Task: estimate the hybrid DFT (HSE06) result for a statistically disordered mixed crystal of Ta₂V₀.₂₅Ni₀.₇₅O₆ (P4₂/mnm, tetragonal).
Answer: calculated Eg 1.59 eV

Task: estimate the r²SCAN+rVV10 result for triclinic C₂₀H₁₀BF₂N₃S₄ (P1̄, triclinic).
Answer: calculated Eg 1.78 eV

Q: What does hybrid DFT (HSE06) give for a statistically disordered mixed crystal of MgZnTe (24.4% Mg) (F4̄3m, cubic)?
A: The calculated Eg is 2.48 eV.

Q: What does hybrid DFT (HSE06) give for a statistically disordered mixed crystal of Sr₂Mo₀.₂₅Fe₀.₇₅O₄ (Immm, orthorhombic)?
A: The calculated Eg is 0.62 eV.

Task: estimate the hybrid DFT (HSE06) result for a statistically disordered mixed crystal of Sr₃V₁.₇₅Ti₀.₂₅O₇ (I4/mmm, tetragonal).
Answer: calculated Eg 2.28 eV

Task: estimate the r²SCAN+rVV10 result for Ba6Pd2Ge (Fmmm).
Answer: calculated Eg 0.00 eV

Task: estimate the hybrid DFT (HSE06) result for a statistically disordered mixed crystal of Cd₀.₆₂₅Pd₀.₃₇₅Se (P6₃mc, hexagonal) (remark: The cell didn't keep the structure that is given, since its atoms moved up to 1.2 Å from their sites, the atoms of one kind of site moved 0.47 Å together and it was strained by 12%, so its values are those of a distorted form).
Answer: calculated Eg 0.45 eV

Task: estimate the DFT (r2SCAN) result for orthorhombic Gd₂TiO₅.
Answer: calculated Eg 3.76 eV

Task: estimate the hybrid DFT (HSE06) result for a statistically disordered mixed crystal of (Al₀.₈₇₅Y₀.₁₂₅)₂O₃ (R3̄c, rhombohedral).
Answer: calculated Eg 6.84 eV

Task: estimate the hybrid DFT (HSE06) result for a statistically disordered mixed crystal of La₀.₂₅Y₀.₇₅VO₃ (P2₁/c, monoclinic).
Answer: calculated Eg 2.47 eV

Q: What does r²SCAN+rVV10 give for monoclinic F8 Ge3 (P2₁/c, monoclinic)?
A: The calculated Eg is 5.02 eV.

Q: What does hybrid DFT (HSE06) give for a statistically disordered mixed crystal of Gd₀.₆₂₅Y₀.₃₇₅VO₄ (I4₁/amd, tetragonal)?
A: The calculated Eg is 4.50 eV.

Task: estimate the hybrid DFT (HSE06) result for a random alloy of B0.923Ga0.077N (F-43m).
Answer: calculated Eg 5.57 eV

Task: estimate the hybrid DFT (HSE06) result for a statistically disordered mixed crystal of CuAl₀.₂₃₃Sc₀.₇₆₇O₂ (P6₃/mmc, hexagonal).
Answer: calculated Eg 3.59 eV

Task: estimate the r²SCAN+rVV10 result for monoclinic Ga1 H8 N4 Na1 (P2₁/c, monoclinic).
Answer: calculated Eg 3.42 eV

Task: estimate the hybrid DFT (HSE06) result for a statistically disordered mixed crystal of Mg₀.₁₂₅Zn₀.₈₇₅SiP₂ (I4̄2d, tetragonal).
Answer: calculated Eg 2.00 eV